DFT results

intermetallic Ni2Al3 [P-3m1, trigonal], Y diffusing by the vacancy mechanism, substitutional on the Ni site, paired with V_Ni / RPBE on r²SCAN geometries (remark: the same calculation in r2SCAN missed its lab check) / activation energy of diffusion at a fixed vacancy concentration: 1.42 eV
Ti3SiC2 [P6_3/mmc, hexagonal], Zn diffusing by the vacancy mechanism, substitutional on the Si site, paired with V_Si / r2SCAN (remark: this method missed its lab check) / activation energy of diffusion at a fixed vacancy concentration: 0.84 eV
NbB2 (niobium boride) [P6/mmm, hexagonal], In diffusing by the vacancy mechanism, substitutional on the Nb site, paired with V_Nb / optB86b-vdW on r²SCAN geometries (remark: the same calculation in r2SCAN missed its lab check) / activation energy of diffusion at a fixed vacancy concentration: 5.34 eV